TaY3O7 (space group Cmcm)
functional: HSEsol
calculated Eg: 4.98 eV

V2MgS4 (space group Pnnm)
functional: r2SCAN
calculated Eg: 0.51 eV

SiSeS (space group Pbcm), Pbcm site ordering, fraction of unlike pairs = 67%
functional: HSE06+D3
calculated Eg: 3.44 eV

Ga5In2PSb6 (space group R3m)
functional: LDA
calculated Eg: 0.00 eV

ReNi4 (space group I4/m)
functional: PBEsol
calculated Eg: 0.00 eV

Pd2Co3 (space group P-3m1)
functional: PBEsol+DMFT
calculated Eg: 0.00 eV

Al3Ga2InN6 (space group Amm2)
functional: PBEsol
calculated Eg: 1.51 eV

HgCd2Mg3Te6 (space group Cm)
functional: GLLB-SC
calculated Eg: 1.83 eV

cubic perovskite NbSrO3 (space group Pm-3m), at 10 GPa
functional: LAK
calculated Eg: 0.00 eV

C2H4N2S2 (space group P21/c), at 2 GPa
functional: DD-r2SCANH
calculated Eg: 3.98 eV

Ni2ZrGe (space group P6_3/mmc), +2.4% (0001) biaxial strain
functional: PBEsol
calculated Eg: 0.00 eV

ordered PbGe0.4Sn0.6 (space group Imm2), +1% (010) biaxial strain
functional: r2SCAN
calculated Eg: 0.00 eV

Ruddlesden-Popper Ba2SnO4 (space group I4/mmm), at 3 GPa
functional: AM05
calculated Eg: 2.94 eV

ScAgCu2F8 (space group I-4), +3.6% biaxial strain in the (001) plane
functional: LDA
remark: doubtful
calculated Eg: 0.29 eV

Gd2S3-type Y2O3 (space group Pnma), at 7.5 GPa
functional: HSE06
calculated Eg: 4.24 eV
experiment: Y2O3 (cubic, Ia-3) at ambient pressure: band gap = 5.6 eV

Ni3Cu (space group I4/mmm)
functional: HSE12s
calculated Eg: 0.00 eV

C16H10ZnN4O2 (space group P-1)
functional: HSE06+D3
calculated Eg: 3.48 eV

WZnPb2O6 (space group I4/m), at 6 GPa
functional: r2SCAN
calculated Eg: 2.65 eV

TiZrHf2O8 (space group P-42m)
functional: LDA
calculated Eg: 3.34 eV

Zn2KCsP2 (space group P-3m1), in the unit cell of CsKZn2As2
functional: LDA
calculated Eg: 0.53 eV

ZnSn2Mg3O6 (space group P4mm), at 1.5 GPa
functional: LDA
calculated Eg: 1.35 eV

ordered Sn1.25Si0.75Pb (space group P3m1), in the unit cell of Sn5Ge4Si3
functional: r2SCAN
calculated Eg: 0.00 eV

LiK2Rb3Sb2 (space group R-3m)
functional: DD-RSH-CAM
calculated Eg: 1.48 eV

CdSn3Se4 (space group R-3m)
functional: HSE06
remark: doubtful: the gap is so narrow that the bands may be crossed or inverted
calculated Eg: 0.14 eV